Within r2SCAN, Al in place of Ru at the RuAl(110) / 3C-SiC(111) (Si-terminated) coincidence interface (interface supercell with 13:20 surface cells, twist 16.1°, SiC strain components 0.8% and -1.3%, 1 antisite atom per 1.64 nm²) (remark: not checked against measurements; an idealized interface, with no sites tried inside the SiC; the host has moments that may be an artifact; includes a transfer of charge that parted faces wouldn't have) is found to have a free-surface segregation energy from a substitutional site in bulk RuAl (negative if bound) (antisite atom on the SiC fracture surface) of 0.16 eV. Interstitial B in zinc-blende GaAs [F-43m] (charge +1) was studied in r2SCAN, where its B self-force constant along the softest principal axis equals 9.9 eV/Å², its B self-force constant in the principal direction of intermediate stiffness equals 9.9 eV/Å² and its on-site force constant of B along the stiffest direction equals 18.6 eV/Å².